First-principles data

DFT (PBEsol) run on FePtGa2 in P4/mmm finished: magnetic moment = 0.1 μB per atom
DFT (r2SCAN) run on CsK2Cr3Te6 in C2/m, spins alternating (100) planes finished: magnetic moment = 0.0 μB per atom
hybrid DFT (HSE06) run on Ir3RuO8 in Immm, +3% uniaxial strain along [100] finished: calculated Eg = 0.0 eV
BLYP+D3 run on monoclinic BaCF in C2/m finished: CBM effective mass = 0.91 mₑ
DFT (PBEsol) run on tetragonal MgZnInAl2 in I4mm finished: ΔEf = 0.0 eV per atom
DFT (PBEsol) run on orthorhombic CoNiFeCu in Pmm2, (001) biaxial strain, ε∥ = +3%, ε⊥ = 0 finished: average nearest-neighbor distance ⟨dNN⟩ = 2.509 Å, distance from copper to the closest atom in its first coordination shell = 2.505 Å, largest Cu–ligand distance in the first coordination shell = 2.549 Å
WC run on trigonal ordered Mg0.5Hg0.25Cd0.25Te in P3m1 (remark: doubtful: it includes the strain energy of another functional's geometry) finished: ΔEf = -0.5 eV per atom
MS1 run on orthorhombic Sr4Ni3As in Pmm2, lattice parameters set to Sr4Ni3P values finished: calculated Eg = 0.0 eV
DFT (r2SCAN) run on rhombohedral Co4ZnGa3 in R-3m finished: ΔEf = -0.1 eV per atom
DFT (PBEsol) run on Ag3PSe4 in P-43m finished: ΔEf = 0.0 eV per atom
DFT (PBEsol) run on cubic ZrPdAgTl in F-43m finished: near-Fermi-level density of states (DOS, window half-width ≈ 0.2 eV) = 0.381 states/eV per atom, average vF = 5.183 10⁵ m/s
PBEsol+D3(BJ) run on LiNbO3-type ZnSnO3 in R3c finished: CBM effective mass = 0.19 mₑ